Simulation summary

Within DFT (PBE), CaSn2Pb in P4/mmm (on the lattice of LaSn2Pb) is found to have a calculated E_g of 0.00 eV.
antifluorite disodium telluride was studied in DFT (r2SCAN), where its calculated E_g equals 2.68 eV.
Experiment gives BiSBr (Pnma) a band gap of 1.88 eV (SbSI type). demicheleite-(Br) (bismuth thiobromide) was studied in PBE+D3(BJ), where its calculated E_g equals 1.90 eV.
Within vdW-DF-C09, ordered Mo0.5W0.5Te2 in No. 187 (at 3 GPa) is found to have a calculated E_g of 0.45 eV.
Within DFT (LDA), NbO8Ti2Y in No. 82 (on the lattice of YSi2NbO8) is found to have a calculated E_g of 2.67 eV.
Experimentally, unstrained MgO (phase not stated) has a band gap of 7.8 eV (bulk value, approximate). Within PBE0, magnesium monoxide in No. 223 (-2% biaxial strain in the (001) plane) is found to have a calculated E_g of 5.10 eV.
Within DFT (PBE), Al2InSb3 in No. 156 (+0.5% uniaxial strain along [1-100]) is found to have a calculated E_g of 0.41 eV.
CdCu2Se4Ti in No. 121 was studied in DFT (PBE), where its calculated E_g equals 0.52 eV.